Simulation summary

r²SCAN+rVV10 predicts that the (201) face of Ba$_{2}$CaB$_{2}$N$_{4}$ in Cmmm, no. 65 (remark: perhaps lowered by a distortion) has a specific surface energy of 1.1 J/m². HSE06 gives Ge$_{4}$Se$_{7}$F$_{2}$ in C222$_{1}$, no. 20 a theoretical bandgap energy of 2.6 eV. HSE06 gives MnV$_{2}$S$_{3}$ in P6$_{3}$/mcm, no. 193 a theoretical smallest direct band-gap energy E$_{g}$,dir of 2.90 eV. r2SCAN gives Lu$_{2}$MoO$_{6}$ in C2/c, no. 15 a theoretical bandgap energy of 2.0 eV. r2SCAN gives CsMg$_{4}$P$_{3}$ in P4/mmm, no. 123 a density ρ of 2.65 g/cm³, an energy above the lowest-energy combination of other phases of -4 meV/atom and an atomization energy per atom of 3.02 eV atom⁻¹. Measurements on BaSi2O5 (Pnma) find a formation enthalpy of -2553.1 kJ/mol (298 K). HSE06 gives barium disilicate in Pnma, no. 62 a ΔE$_{f}$ of -3.1 eV atom⁻¹. r²SCAN, from the Fermi surface gives Hf$_{11}$ZrNi$_{12}$ in Imm2, no. 44 a direction-averaged plasma frequency of 3.56 eV. PBEsol gives Hf$_{3}$Ir$_{2}$CuInSb$_{2}$ in Imm2, no. 44 a ΔE$_{f}$ of -0.6 eV atom⁻¹. r2SCAN gives PbScIn9Hf(BO3)12 in P3 a density ρ of 5.55 g/cm³, an energy above the lowest-energy combination of other phases of 9 meV/atom and an atomization energy per atom of 5.96 eV atom⁻¹. r²SCANh predicts that Zn$_{3}$Be$_{12}$PtSe$_{16}$ in I$\bar{4}$2m, no. 121 (no spin) has a density ρ of 4.96 g/cm³. r2SCAN predicts that Ba$_{4}$Rh$_{6}$O$_{19}$ in I23, no. 197 has a theoretical bandgap energy of 0.0 eV. r2SCAN predicts that K$_{2}$BiNbO$_{6}$ in Fm$\bar{3}$m, no. 225 has a V/N of 14 A^3/atom. PBEsol predicts that Ti7In2Ga2B8 in Pmn21 has a ΔE$_{f}$ of -0.8 eV atom⁻¹. r2SCAN gives the (221) surface of A15 Mo3Os in Pm-3n an electron work function of 4.3 eV. BEEF-vdW predicts that interstitial H in ErScNi in Pm (remark: 4f moments left out) has a binding energy of a single interstitial H atom of 0.58 eV, a volume change on inserting one H atom of 1.6 Å3 and a M$_{tot}$(host cell + one H atom) − M$_{tot}$(host cell) of 0.00 μ_B. HSE06 predicts that LuAsO$_{3}$ in Pnma, no. 62 has a theoretical smallest direct band-gap energy E$_{g}$,dir of 4.45 eV, a density ρ of 7.45 g/cm³ and an energy above the lowest-energy combination of other phases of 86 meV/atom. r2SCAN gives Hf$_{2}$CAs$_{2}$ in P$\bar{3}$m1, no. 164 a ΔE$_{f}$ of -0.7 eV atom⁻¹. r2SCAN gives the (221) face of SrRh in Pm$\bar{3}$m, no. 221 a specific surface energy of 0.4 J/m². r2SCAN predicts that Fe$_{2}$Al$_{3}$ in C2/m, no. 12 has a compression modulus of 131 GPa. PBEsol gives Ti$_{5}$Ta in P6/mmm, no. 191 a compression modulus of 134 GPa. r2SCAN predicts that Ca$_{15}$Tc(O$_{2}$)$_{16}$ in I4/mmm, no. 139 (remark: the magnetic order is undecided) has a magnetic moment per atom of 0.1 μ_B/atom. r2SCAN gives Ag$_{11}$AlTcO$_{4}$(PO$_{4}$)$_{3}$ in P1, no. 1 a ΔE$_{f}$ of -1.2 eV atom⁻¹. r2SCAN predicts that Li$_{2}$CaTiO$_{4}$ in P3$_{1}$21, no. 152 has a magnetic moment per atom of 0.0 μ_B/atom. r2SCAN gives ErCuGe in P6$_{3}$mc, no. 186 a ΔE$_{f}$ of -0.8 eV atom⁻¹. r2SCAN gives Ta9S5 in P4/nmm a compression modulus of 72 GPa. r2SCAN predicts that CsSn$_{2}$Nb$_{3}$O$_{10}$ in Pmc2$_{1}$, no. 26 has a V/N of 15 A^3/atom. r2SCAN predicts that Tl$_{2}$Zn$_{3}$Se$_{4}$ in Ibam, no. 72 has a V/N of 26 A^3/atom. r2SCAN gives Mn$_{2}$Fe$_{3}$Ga$_{3}$ in Pmmm, no. 47 a V/N of 13 A^3/atom. r2SCAN predicts that the (101) face of ScWB$_{3}$ in Cmcm, no. 63 has a specific surface energy of 2.8 J/m². r2SCAN gives Fe$_{15}$Rh$_{8}$B$_{6}$ in Fm$\bar{3}$m, no. 225 a density ρ of 8.61 g/cm³, an energy above the lowest-energy combination of other phases of 56 meV/atom, an atomization energy per atom of 5.39 eV atom⁻¹ and an electronic density of states at the Fermi level N(E$_{F}$) of 0.67 per eV per atom. r²SCAN+rVV10 predicts that SnGe$_{3}$As$_{4}$ in P$\bar{6}$m2, no. 187 has a ΔE$_{f}$ of 0.0 eV atom⁻¹. r2SCAN predicts that the (312) face of zirconium diarsenide in I4/mcm, no. 140 has an electron work function of 4.6 eV.